Calculated properties

Compound, Symmetry, System, Theory, Remark, Energy of substitution [eV]
A15 CoV3, -, "W_V, 1 in 24", r2SCAN+rVV10, -, 0.52
Cu11NiPt4, Fmmm, "Au_Cu (site 5 of 5), 1 in 22", SCAN+rVV10, doubtful: it includes the strain energy of another functional's geometry, 0.28
D024 Pd3Ti, -, "Pt_Ti (site 1 of 2), 1 in 12", MACE-MPA-0 (machine-learned potential), -, 2.14
CsKAgSb, P21/m, "Bi substituting for Sb, 1 in 8", DFT (r2SCAN), -, 0.33
Ba2YTaO6, I4/m, "Ca substituting for Y, 1 in 4", hybrid DFT (HSE06), doubtful: it includes the strain energy of another functional's geometry, 5.06
nickel disilicide, Fm-3m, "Bi_Ni, 1 in 16", SOGGA11, doubtful, 4.48
SrHg2In2, I4/mmm, "Sn substituting for In, 1 in 10", PET-MAD-S 1.6 (machine-learned potential), -, 0.19
full-Heusler SnNi2Hf, -, "Ta_Hf, 1 in 8", hybrid DFT (HSE06), doubtful, 1.05
Al2Ga3CuO8, Imm2, "S_O (next to 2 Al and 2 Ga), 1 in 16", DFT (r2SCAN), -, 3.71
Ag2SeO4, Fddd, "Li substituting for Ag, 1 in 8", hybrid DFT (HSE06), doubtful: it includes the strain energy of another functional's geometry, -3.18
PbCuLuSe3, Cmcm, "Hf_Lu, 1 in 6", DFT (PBEsol), -, 1.55
ordered Sn0.625Ge0.375O, Pmm2, "Sb_Sn (site 4 of 5), 1 in 10", rev-vdW-DF2, doubtful: two programs disagree under rev-vdW-DF2, 1.33